Calculated properties

| crystal | symmetry | system | theory | calculated direct band gap [eV] |
|---|---|---|---|---|
| Mo$_2$S$_3$Se | P3m1 | -3% uniaxial strain along [1-100] | rev-vdW-DF2 | 1.360 |